gaseous MnCp(CO)(N2), name: carbonyl(cyclopentadienyl)(dinitrogen)manganese
functional: PBE0-D3(BJ)//ωB97X-D3(BJ)
remark: not checked against measurements
anion vertical detachment energy: 1.03 eV